Calculated properties

CdZnO2 (space group P3m1, No. 156) | PBE | VRH shear modulus G 25.13 GPa | modulus of elasticity (Hill average) 69.68 GPa | C11 130.4 GPa | C12 79.96 GPa | C13 82.42 GPa | C33 178.3 GPa
WZ gallium arsenide | GFN1-xTB (tight binding) | VRH shear modulus G 29.59 GPa | modulus of elasticity (Hill average) 75.32 GPa | C11 97.88 GPa | C12 37.58 GPa | C13 27.25 GPa | C33 117.5 GPa [measured: GaAs (F-43m): Young's modulus 119 GPa (single crystal); GaAs (phase not stated): shear modulus 46.6 GPa (isotropic average)]
PtNiGeSi (space group Pm, No. 6) | PET-OMat-S (machine-learned potential) | VRH shear modulus G 58.53 GPa | modulus of elasticity (Hill average) 155.5 GPa
GeSi4C5 (space group Imm2, No. 44) | PET-MAD-S 1.6 (machine-learned potential) | VRH shear modulus G 170.7 GPa | modulus of elasticity (Hill average) 398.9 GPa
Hg8SSe4Te3 (space group P3m1, No. 156) | PET-OMat-S (machine-learned potential) | VRH shear modulus G 13.07 GPa | modulus of elasticity (Hill average) 35.21 GPa | C11 56.46 GPa | C12 31.59 GPa | C13 25.85 GPa | C33 65.20 GPa
Se2MoO9 (space group Cmmm, No. 65) | PET-OMAD-S (machine-learned potential) | VRH shear modulus G 111.2 GPa | modulus of elasticity (Hill average) 263.6 GPa
indium phosphide (InP) (space group R-3m, No. 166) | GFN1-xTB (tight binding) | VRH shear modulus G 18.74 GPa | modulus of elasticity (Hill average) 50.07 GPa | C11 66.71 GPa | C12 34.79 GPa | C13 37.17 GPa | C33 122.2 GPa [measured: InP (F-43m): shear modulus 34 GPa, Young's modulus 95 GPa (polycrystal)]
RhNi2AgAl4 (space group P4/mmm, No. 123) | PET-OMat-S (machine-learned potential) | VRH shear modulus G 46.21 GPa | modulus of elasticity (Hill average) 125.4 GPa | C11 238.4 GPa | C12 68.53 GPa | C13 133.6 GPa | C33 165.2 GPa
cesium cadmium triiodide (CsCdI3) (space group Pm-3m, No. 221) | SevenNet-0 (machine-learned potential) | VRH shear modulus G 8.42 GPa | modulus of elasticity (Hill average) 22.20 GPa | C11 34.66 GPa | C12 13.27 GPa | C44 7.16 GPa | Hill-averaged Poisson ratio 0.319
α-magnesium chloride (space group R-3m, No. 166) | PET-OMat-S+D3(BJ) (machine-learned potential) | VRH shear modulus G 15.61 GPa | modulus of elasticity (Hill average) 39.05 GPa | C11 72.16 GPa | C12 19.00 GPa | C13 9.48 GPa | C33 33.90 GPa
Li2TaSbN4 (space group C2/m, No. 12) | MACE-MPA-0 (machine-learned potential) | VRH shear modulus G 72.72 GPa | modulus of elasticity (Hill average) 178.8 GPa | Hill-averaged Poisson ratio 0.229 | aggregate compressional wave velocity VP 5.491 km s⁻¹ | shear sound speed (polycrystalline) 3.255 km s⁻¹ | Debye temperature derived from elastic moduli 478.7 K
Zr2VWMn4 (space group R-3m, No. 166) | PET-OMat-S (machine-learned potential) | VRH shear modulus G 65.59 GPa | modulus of elasticity (Hill average) 174.7 GPa | C11 255.7 GPa | C12 118.0 GPa | C13 143.5 GPa | C33 234.4 GPa